Simulation summary

r2SCAN+rVV10 run on TiF4 adsorbate on dimerized Si0.5Ge0.5(100), 2×1 reconstruction, every dimer atom carrying exactly one H, undissociated, 0.82 molecules/nm² (remark: one random arrangement of the alloy) finished: shortest bond from adsorbate Ti to surface H = 2.56 Å, largest change in Ti-F bond length on adsorption = 0.015 Å
rev-vdW-DF2 run on SiI3OC(CH3)(CHC(CH3)(O)) on CoSi2(111), Si termination (remark: this method missed its lab check on binding energies; a lower, chelated state may have been missed) finished: harmonic free energy of adsorption at 10 Pa (200 °C) = 0.22 eV, harmonic free energy of adsorption at 10 Pa (300 °C) = 0.55 eV, harmonic free energy of adsorption at 10 Pa (400 °C) = 0.88 eV
HSE06-D3(BJ)//r2SCAN+rVV10 run on (0001) surface of GaN, hydrogen-terminated away from the reaction site, reaction NH3(g) + CH3* → NH2* + CH4(g) (exchange with a surface group; the molecule's H atom bonds to the surface group's C atom, and the rest of the molecule stays on the surface) at a surface Ga atom, H coverage of 3/4 monolayer, adjacent Ga-H group, surface supercell of 1.05 nm² (remark: not checked against measurements) finished: activation barrier (from the adsorbed state) = 1.57 eV, transition-state energy (relative to the separated reactants) = -0.38 eV, reverse barrier (from the adsorbed products) = 0.24 eV
RPBE//rev-vdW-DF2 run on the reaction CH3CH(CH3)OH* → CH3CH(CH2)OH* + H* on Rh(111) (remark: not checked against measurements) finished: reaction energy (each species adsorbed separately) = 0.27 eV